Calculated properties

compound  space group  case  method  remark  electron band mass [mₑ]
BeF4Li2  I-42m  -  TASK  -  0.84
alpha-C3Mg2  -  P = 12 GPa  PBEsol+D3(BJ)  -  0.43
Li6N8NbSr4Ta  C2  -  r2SCAN meta-GGA  -  0.64
C2N2O6S2  C2/c  P = 6 GPa  r2SCAN+D3(BJ)  -  2.74
Al2BrClTe2  Cm  -  MS-PBEl  doubtful  0.37
AgF6NaZn2  P4/mmm  -  HSE06 hybrid DFT  -  0.54
Al2Se4Zn  R-3m  -  MS1  -  0.38
F2O6P2Zr  P-3m1  -  rev-vdW-DF2  doubtful  1.08